DFT results

## H2O2(ad) → 2 OH(ad) on Rh(111) (CH2CHCH2 precoverage: 3.0 nm⁻²), simulation cell of 1.01 nm² in the surface plane
r²SCAN+rVV10//rev-vdW-DF2 results
remark: the same calculation in rev-vdW-DF2 missed its lab check on clean surfaces' barriers; the slab's lower magnetic state isn't used
activation barrier from the adsorbed reactant: 0.10 eV
reverse activation barrier from the separately adsorbed products: 3.17 eV

## elementary step CH3OH* → CH2OH* + H* on O-covered Ru(10-15) with 8.9 preadsorbed O atoms per nm², simulation cell of 1.35 nm² in the surface plane
RPBE//rev-vdW-DF2 results
remark: the layer rearranges into a higher form than its reference, and a lower one may exist; the search may have missed a lower arrangement of the layer
activation barrier from the adsorbed reactant: 0.95 eV
reverse activation barrier from the separately adsorbed products: 0.16 eV
energy of the transition state less that on the clean surface, both relative to the gas: 0.36 eV

## reaction Al(Me-amd)(C2H5)2* → Al(C2H5)2* + Me-amd* on Al-terminated NiAl(100), Me-amd: N,N'-dimethylacetamidinate
r²SCAN+rVV10//rev-vdW-DF2 results
remark: the same calculation in rev-vdW-DF2 missed its lab check; a bond is so stretched that an adsorbate may be little more than its pieces
activation barrier from the adsorbed reactant: 0.88 eV

## elementary step MoO2I2* → MoOI2* + O* on NH-covered Mo(110) with 10.7 preadsorbed NH per nm², simulation cell of 1.12 nm² in the surface plane
RPBE//rev-vdW-DF2 results
remark: the layer rearranges into a higher form than its reference, and a lower one may exist; the saddle has no imaginary mode on a rigid slab
activation barrier from the adsorbed reactant: 0.40 eV

## Ir(acac)(CO)2* → Ir(acac)(CO)* + CO* step on iridium (111) bearing 23.0 B per nm², 1.61 nm² cell, acac: acetylacetonate
RPBE//rev-vdW-DF2 results
remark: the layer has a lower arrangement that the search missed; the barrier may be far too high, as the path may not begin at the reactant's lowest pose; the surface itself rearranges; the search may have missed a lower arrangement of the layer
activation barrier from the adsorbed reactant: 0.29 eV
energy of the transition state relative to the gas-phase reactant: -0.29 eV